Calculated properties

Calculations on rutile GeO2 [P42/mnm] with LDA yield a lattice constant a of 4.384 Å, a lattice constant c of 2.872 Å, a density of 6.296 g/cm³, a mean distance to the nearest neighbour of 1.874 Å and a shortest distance between two atoms of 1.874 Å. Experiment gives it a = 4.394, c = 2.852 Å (rutile) and a density of 6.239 g/cm³ (α, tetragonal, 293 K).

With r²SCAN+rVV10, we obtain for a (111) slab of L12 Fe₃Ga [No. 221] (film thickness 8.3 Å) (remark: doubtful: it includes the strain energy of another functional's geometry) a surface energy of 2.33 J/m².